First-principles data

Ba2ZrTiO6 (space group P4/mmm), +3% biaxial strain in the (100) plane by DFT (PBE) → average of the two in-plane principal stresses (tension taken as positive) 8.470 GPa
PrYAl4 (space group F-43m), +2% biaxial strain in the (001) plane by DFT (PBE) → average of the two in-plane principal stresses (tension taken as positive) 3.089 GPa
HfO2 (space group P42/nmc), -3% biaxial strain in the (001) plane by DFT (PBEsol) → average of the two in-plane principal stresses (tension taken as positive) -20.30 GPa
BrCsI2Sn (space group P4/mmm), +2.4% equibiaxial strain in (001), other strain components zero by DFT-LDA → average of the two in-plane principal stresses (tension taken as positive) 1.172 GPa
Pt2Cu3 (space group R-3m), +2% biaxial strain in the (11-20) plane, other dimensions held by DFT (PBE) (remark: doubtful) → average of the two in-plane principal stresses (tension taken as positive) 7.604 GPa
ideal β-cristobalite germanium dioxide, +1% (110) biaxial strain by DFT (PBEsol) → average of the two in-plane principal stresses (tension taken as positive) 1.702 GPa
zinc germanium nitride (space group P3m1), +0.8% (10-10) biaxial strain by revPBE+D3(BJ) → average of the two in-plane principal stresses (tension taken as positive) 2.324 GPa
Si2GeO6 (space group C222), +2% biaxial strain in the (001) plane, other dimensions held by DFT-LDA → average of the two in-plane principal stresses (tension taken as positive) 4.826 GPa
BiCl2CuSe (space group Cmcm), +0.8% (001) biaxial strain by rev-vdW-DF2 (remark: doubtful) → average of the two in-plane principal stresses (tension taken as positive) 0.490 GPa
Zn4Ta2O9 (space group P-3c1), +3% biaxial strain in the (10-10) plane, other dimensions held by DFT-LDA → average of the two in-plane principal stresses (tension taken as positive) 10.65 GPa
Al3IrRh2 (space group C2/m), -3.6% equibiaxial strain in (001), other strain components zero by DFT (PBEsol) → average of the two in-plane principal stresses (tension taken as positive) -23.78 GPa
C2HfSi (space group P3m1), +3% (0001) biaxial strain by DFT (PBE) → average of the two in-plane principal stresses (tension taken as positive) 8.837 GPa
HgS2Zn (space group R3m), -2.4% equibiaxial strain in (11-20), other strain components zero by DFT (PBEsol) → average of the two in-plane principal stresses (tension taken as positive) -4.117 GPa
AsIn2Sb (space group P-4m2), +3% (001) biaxial strain by DFT (PBEsol) → average of the two in-plane principal stresses (tension taken as positive) 1.707 GPa
FeOsBi2I2 (space group P2/m), +3% biaxial strain in the (100) plane by DFT (PBEsol) → average of the two in-plane principal stresses (tension taken as positive) 2.888 GPa
Cu5Ni (space group C2/m), -2% (001) biaxial strain by DFT (PBEsol) (remark: doubtful) → average of the two in-plane principal stresses (tension taken as positive) -8.107 GPa
Sr2Ag5Zn5 (space group P6mm), +1.5% biaxial strain in the (0001) plane, other dimensions held by DFT (PBE) → average of the two in-plane principal stresses (tension taken as positive) 1.788 GPa
Ge2Si3 (space group C2/m), -2.4% (001) biaxial strain by DFT (PBEsol) → average of the two in-plane principal stresses (tension taken as positive) -4.122 GPa
Mo3N5W2 (space group P-6m2), +0.8% (0001) biaxial strain by DFT (PBEsol) → average of the two in-plane principal stresses (tension taken as positive) 5.243 GPa
GeSi5 (space group Cm), +2.4% equibiaxial strain in (001), other strain components zero by r2SCAN meta-GGA → average of the two in-plane principal stresses (tension taken as positive) 4.752 GPa
Nb3MoSe8 (space group Pmm2), +1.5% biaxial strain in the (010) plane by rev-vdW-DF2 → average of the two in-plane principal stresses (tension taken as positive) 2.504 GPa
GeSi2N4 (space group R3m), +3.6% biaxial strain in the (11-20) plane by DFT-LDA → average of the two in-plane principal stresses (tension taken as positive) 22.56 GPa
LaYAl2O6 (space group R32), -1% biaxial strain in the (10-10) plane by MACE-MPA-0 (machine-learned potential) → average of the two in-plane principal stresses (tension taken as positive) -4.223 GPa
MoTe4W (space group P-6m2), -2.4% equibiaxial strain in (0001), other strain components zero by rev-vdW-DF2 → average of the two in-plane principal stresses (tension taken as positive) -4.224 GPa
Al2GaIn3Sb6 (space group P-4m2), -2% (001) biaxial strain by DFT (PBEsol) → average of the two in-plane principal stresses (tension taken as positive) -1.470 GPa
La-123 (space group Pmmm), +3% (001) biaxial strain by r2SCAN meta-GGA → average of the two in-plane principal stresses (tension taken as positive) 7.304 GPa
Al2GaLuO6 (space group R3), +2.4% (10-10) biaxial strain by DFT (PBE) → average of the two in-plane principal stresses (tension taken as positive) 6.699 GPa
AlN6Sc2Y3 (space group P3m1), -3% equibiaxial strain in (0001), other strain components zero by DFT (PBE) → average of the two in-plane principal stresses (tension taken as positive) -15.07 GPa
ZnS (space group P3m1), -3.6% biaxial strain in the (0001) plane by r2SCAN meta-GGA → average of the two in-plane principal stresses (tension taken as positive) -6.394 GPa
Ti2TaNb3N6 (space group Cm), +2.4% biaxial strain in the (100) plane, other dimensions held by DFT (PBE) → average of the two in-plane principal stresses (tension taken as positive) 14.52 GPa
LiPt2Sn (space group P63/mmc), +1.5% biaxial strain in the (0001) plane by DFT (PBE) → average of the two in-plane principal stresses (tension taken as positive) 2.996 GPa
Pb3Sr (space group Pm-3m), -3% (001) biaxial strain by r2SCAN meta-GGA → average of the two in-plane principal stresses (tension taken as positive) -2.070 GPa